At the r2SCAN molecular dynamics level, a primary knock-on silicon atom in silicon carbide (SiC) (P63mc) (polytype 4H, site: one of the inequivalent positions, coordination: 4 C, cell: 192 atoms at 0 K, recoil direction: [0.83 -1 0.17 -0.06], angle to bonded-neighbor direction: 51°, impact parameter: 0.6 Å to C lying 3.6 Å ahead) shows a greatest kinetic energy of any other atom (after a recoil of 11.9 eV) of 2.4 eV, a greatest kinetic energy of any other atom (after a recoil of 14.3 eV) of 2.9 eV, a greatest kinetic energy of any other atom (after a recoil of 17.2 eV) of 3.5 eV, a greatest kinetic energy of any other atom (after a recoil of 20.6 eV) of 4.3 eV, a greatest kinetic energy of any other atom (after a recoil of 24.8 eV) of 4.6 eV and a greatest kinetic energy of any other atom (after a recoil of 29.7 eV) of 4.6 eV.
According to r2SCAN molecular dynamics, a primary knock-on silicon atom in silicon nitride (Si3N4) (β-Si3N4 crystal structure, CN = 4 (N), 182-atom box at 0 K, [-0.11 -0.13 0.24 1] recoil, 23° from a direct hit on a bonded neighbour, N atom 1.6 Å downrange at a lateral offset of 0.7 Å) has a greatest kinetic energy of any other atom (after a recoil of 42.8 eV) of 16.4 eV, a greatest kinetic energy of any other atom (after a recoil of 51.4 eV) of 19.5 eV, a greatest kinetic energy of any other atom (after a recoil of 56.3 eV) of 21.3 eV and a greatest kinetic energy of any other atom (after a recoil of 61.6 eV) of 23.1 eV.